First-principles data

Task: estimate the DFT (PBEsol) result for ZrN in P63/mmc (+3% biaxial strain in the (0001) plane) (remark: without LO-TO splitting).
Answer: top optical phonon 631 cm-1

Q: What does PET-OMat-S (machine-learned potential) give for Ge3Si2Sn in I-4m2 (+3% isotropic strain within the (001) plane) (remark: without LO-TO splitting)?
A: The top optical phonon is 354 cm-1.

Task: estimate the PET-MAD-S 1.6 (machine-learned potential) result for BiInZn6 in R-3m (remark: without LO-TO splitting).
Answer: top optical phonon 206 cm-1

Task: estimate the PET-MAD-S 1.6 (machine-learned potential) result for Mg4O9V2 in P-3c1 (remark: without LO-TO splitting).
Answer: top optical phonon 823 cm-1

Q: What does SevenNet-l3i5 (machine-learned potential) give for cubic CsPbBr3 in Pm-3m (-0.8% uniaxial strain along [111]) (remark: without LO-TO splitting)?
A: The top optical phonon is 75 cm-1.

Q: What does SevenNet-l3i5 (machine-learned potential) give for LaO3Sc in R32 (remark: without LO-TO splitting)?
A: The top optical phonon is 559 cm-1.

Q: What does LAK give for Cd2SSe in P-4m2 (remark: without LO-TO splitting)?
A: The top optical phonon is 245 cm-1.

Task: estimate the GFN1-xTB (tight binding) result for ordered InP0.5As0.5 in C2 (remark: without LO-TO splitting).
Answer: top optical phonon 336 cm-1